Task: estimate the PBEsol result for a neutral Ga-on-Al antisite (site 2 of 2) in Ga6Al2P5Sb3 [R3m] (48-atom cell).
Answer: calculated gap between filled and empty levels 0.000 eV

Q: What does WC give for the (100) surface of MgNiSi [P4/nmm] (3.8 Å film)?
A: The surface energy is 1.51 J/m².

Q: What does rVV10 give for a two-dimensional structure of CoI$_{3}$ [No. 12] (3-layer stack) (remark: doubtful)?
A: The hole mass (harmonic mean over directions) is 2.482 m_e.

Q: What does HSE06 give for ZrTiV$_{2}$N$_{4}$ [No. 160]?
A: The density of states within about 0.4 eV of the Fermi level is 0.402 states/eV per atom.